Simulation summary

| Compound | Space group | System | Functional | Theoretical smallest direct gap [eV] | experiment |
|---|---|---|---|---|---|
| Ba₂TiZrO₆ | P4/mmm, No. 123 | - | HSE06+D3(BJ) | 3.843 | - |
| CaSnO2 | P4mm | - | PBE0@PBE | 2.925 | - |
| ScGaAl₂O₆ | R3, No. 146 | - | GW (G0W0@PBE) | 6.536 | - |
| AlB5N4P2 | Cm | - | HSE06@PBE | 2.227 | - |
| MgGe₂ZnO₄ | P3m1, No. 156 | - | DFT-PBE | 1.251 | - |
| CdSbS₂Br | C2/m, No. 12 | - | PBEsol+D3(BJ) | 1.452 | - |
| InGaP₂ | Pmn2₁, No. 31 | - | DFT-r2SCAN | 1.458 | Ga0.5In0.5P (alloy, F-43m): band gap = 1.98 eV |
| In₂SeS | P3m1, No. 156 | - | r2SCAN+rVV10 | 0.872 | - |
| InAl₃O₆ | Cm, No. 8 | - | DFT-PBE | 2.575 | - |
| La₂ScTaO₇ | Cmmm, No. 65 | - | DFT-HSE06 | 4.191 | - |
| Li₆O₂ClBr | P4/mmm, No. 123 | - | DFT (LDA) | 4.444 | - |
| Al₄PAs₂Sb | Pmm2, No. 25 | uniaxial [001] strain of +0.5% | GLLB-SC | 1.796 | - |
| Sn₅MgO₆ | P4mm, No. 99 | +0.75% equibiaxial strain in (001) | r2SCAN+D3(BJ) | 1.673 | - |
| YAl₃N₄ | Cm, No. 8 | - | DFT-PBEsol | 2.993 | - |
| zirconium(IV) silicate | Cmmm, No. 65 | lattice fixed to that of TiSiO₄ | GW (G0W0@PBE) | 3.077 | - |
| In2AlAs2Sb | Imm2 | - | GW (G0W0@PBE) | 0.753 | - |